Simulation summary

Task: estimate the r2SCAN result for an ordered alloy with La on 1 of 16 Mo sites in Mo (space group Im-3m) (neutral Mo15La cell of symmetry Pm-3m) (remark: good to about 1 Å³).
Answer: (V_alloy − V_host) per La atom 8.3 Å^3